{"formula": "diamond cubic Si", "case": "diffusion of the N_Si-Vac_Si complex, path: the lowest for long-range travel, charge 0", "xc": "DD-r2SCAN", "remark": "the same calculation in r2SCAN missed its lab check", "ΔVm (> 0 if the migration barrier rises under compression) [Å3]": 13.3, "minimum ∂Em/∂ε_biax over orientations, (001) plane, tensile strain positive [meV/%]": -139, "dE_m/dε for in-plane biaxial strain, (001) plane (ε > 0 in tension, max. over orientations) [meV/%]": -86, "smallest signed change in migration barrier per unit tensile strain over all orientations, uniaxial stress along [110] [meV/%]": -208, "upper limit over orientations of the slope of hopping barrier versus tensile strain, uniaxial loading along [110] [meV/%]": 127}
{"formula": "neutral Ca atom interacting with a neutral Ni atom in vacuum", "case": "pair energy minus the sum of the isolated-atom energies, lowest state found", "xc": "scalar-relativistic Hartree-Fock", "remark": "not checked against measurements", "interatomic potential energy U(r) at r = 0.5 Å [eV]": 1053.2, "interatomic potential energy U(r) at r = 0.6 Å [eV]": 550.0, "interatomic potential energy U(r) at r = 0.7 Å [eV]": 299.2, "interatomic potential energy U(r) at r = 0.8 Å [eV]": 173.8, "interatomic potential energy U(r) at r = 0.9 Å [eV]": 107.1, "interatomic potential energy U(r) at r = 1 Å [eV]": 68.50}
{"formula": "gas-phase dissociation SbH2Ph⁺ → SbH2⁺ + Ph", "xc": "ωB97M-V//ωB97X-D3(BJ)", "remark": "not checked against measurements", "energy of dissociation at 0 K [eV]": 3.09}
{"formula": "gas-phase reaction BeH2 → BeH + H", "xc": "a collision-limit estimate on ωB97M(2)//PBE0-D3(BJ)", "remark": "not checked against measurements", "maximum possible log10 k∞ at 200 °C, k∞ in s⁻¹": -26.3, "maximum possible log10 k∞ at 300 °C, k∞ in s⁻¹": -18.8, "maximum possible log10 k∞ at 400 °C, k∞ in s⁻¹": -13.5}
{"formula": "Ta adatom on bare WC(0001), W-terminated", "case": "no reaction with the surface", "xc": "RPBE", "remark": "the same calculation in r2SCAN+rVV10 missed its lab check", "binding energy relative to the free atom (positive = bound) [eV]": 5.84}
{"formula": "solution equilibrium Cl^- + [ZrCl(H₂O)₇]^3+ <=> [ZrCl₂(H₂O)₆]^2+ + H₂O with water as the solvent", "xc": "PBE0-D3(BJ)/SMD//B3LYP-D4 with no outer waters", "remark": "the same calculation in ωB97M-V/SMD missed its lab check; the method's mean absolute error on like measurements is 8.8 log units", "binding constant expressed as log10 K at 25 °C": 10.0}
{"formula": "neutral H atom interacting with a neutral Y atom in vacuum", "case": "lowest-energy electronic solution found, head-on encounter, energy as ECM", "xc": "scalar-relativistic CCSD(T)", "remark": "not checked against measurements", "minimum approach distance at an energy of 1 eV [angstrom]": 1.269, "minimum approach distance at an energy of 3 eV [angstrom]": 1.174, "minimum approach distance at an energy of 10 eV [angstrom]": 0.980, "minimum approach distance at an energy of 30 eV [angstrom]": 0.754, "minimum approach distance at an energy of 100 eV [angstrom]": 0.518, "minimum approach distance at an energy of 300 eV [angstrom]": 0.3258}
{"formula": "amorphous-phase Ga₂O₃", "case": "O atom (bonded to 2 Ga at 1.77 to 1.78 Å), quenched, defect-free, sample ID 4", "xc": "r2SCAN with semicore states", "remark": "such values missed their lab check; a learned potential made the glass", "nuclear quadrupole coupling constant C_Q of ¹⁷O [MHz]": -5.45}
{"formula": "B in place of one N atom 4.8 Å below the N-terminated ε-TaN(10-11) surface", "xc": "rev-vdW-DF2", "remark": "this method missed its lab check on pure metals", "substitution energy (B taken from gaseous BH3 minus 3/2 H2, N returned to gaseous NH3 minus 3/2 H2) [eV]": 1.00}
{"formula": "alpha-cristobalite SiO₂ (101) surface carrying 4.9 × 10¹⁴ NH₂/cm²", "case": "band of the symmetric N-H stretch of weakly hydrogen-bonded NH2 bonded to Si (the lower in wavenumber of 2 such; 4 modes per cell) at the reacting site before the step N-H* + HfCl4 → N-HfCl3* + HCl, supercell cross-section 1.6 nm²", "xc": "HSE06-D3(BJ)", "remark": "one of several forms of this termination", "d_avg of the bonds involved in the stretching mode [angstrom]": 1.015}
{"formula": "Si2CN4", "sg": "Aea2", "case": "interstitial Al", "xc": "r2SCAN with HSE06 band edges", "remark": "a lower state may be missing; a charge may not be stable; the carriers may be the host's own; a further charge may be stable", "q_min (lowest stable charge state) [e]": -4}
{"formula": "gas-phase electron-impact dissociative ionization e + RhF₂Cl → RhFCl⁺ + F + 2e", "xc": "B2GP-PLYP-D3(BJ)//ωB97X-D3(BJ)", "remark": "not checked against measurements; a ground state's spin is unsure", "0 K thermochemical threshold energy [eV]": 13.32}
{"formula": "a free-standing (110) film of 10 cation layers cut from rock salt (Fm-3m) MgO", "case": "2×2 cell, with 1 × (O replaced by 2 Cl) on each face per 50 Å² cell", "xc": "r2SCAN+rVV10", "remark": "not checked against measurements", "⟨q_Bader⟩ of cations in cation layer 1 (surface layer = 1, average of both faces) [e]": 1.66, "⟨q_Bader⟩ of cations in cation layer 2 (surface layer = 1, average of both faces) [e]": 1.66, "⟨q_Bader⟩ of cations in cation layer 3 (surface layer = 1, average of both faces) [e]": 1.67, "⟨q_Bader⟩ of cations in cation layer 4 (surface layer = 1, average of both faces) [e]": 1.67, "⟨q_Bader⟩ of cations in cation layer 5 (surface layer = 1, average of both faces) [e]": 1.67}
{"formula": "dissociation of adsorbed (CH₃)₃CNH into (CH₃)₃CN* and H* on Si-terminated Mo₅Si₃(110)", "xc": "harmonic transition-state theory on rev-vdW-DF2", "remark": "this method missed its lab check on barriers", "log10 of the forward rate constant in s⁻¹ at 200 °C": 2.0, "log10 of the forward rate constant in s⁻¹ at 300 °C": 4.0, "log10 of the forward rate constant in s⁻¹ at 400 °C": 5.4, "log10 of the reverse rate constant in s⁻¹ at 300 °C, per site at unit coverages": 0.1}
{"formula": "amorphous In-Ga oxide (In:Ga = 1:5)", "case": "In atom (neighbours O at 2.08, 2.09, 2.10, 2.22 and 2.38 Å; nearest metal Ga at 2.92 Å; 2.24 Å from the defect) at an O vacancy (charge +1; the missing O was bonded to 2 In and 2 Ga; nearest metals Ga at 2.1 Å, In at 2.2 Å, In at 2.2 Å, Ga at 2.6 Å and Ga at 3.1 Å)", "xc": "DFT-r2SCAN", "remark": "not checked against measurements; a learned potential made the glass; this method's Ga and In couplings were 30 to 70% too small in two measured radicals; the isotropic part lacks core polarization; this form is never the stable one in HSE06", "a_iso(¹¹⁵In) [MHz]": 1289, "smallest-magnitude principal value of the ¹¹⁵In hyperfine tensor [MHz]": 1243, "second-strongest principal hyperfine coupling to the indium-115 nucleus [MHz]": 1249, "strongest principal hyperfine coupling to the indium-115 nucleus [MHz]": 1376}
{"formula": "bare Cu(111) surface", "case": "(cyclopentadienyl)tris(dimethylamido)hafnium adsorbed on a full inhibitor layer of 1-hexyne (bound by BuCCH → C6H9* + ½ H2; 6.1 per nm²), less one molecule per cell,, simulation cell cross-section 1.48 nm²", "xc": "r2SCAN+rVV10", "minimum molecule–inhibitor H–H distance [angstrom]": 2.22, "height of the precursor's Hf relative to the undisturbed layer's topmost non-H atom [angstrom]": 2.8, "adsorbate net charge from Bader analysis [e]": 0.01}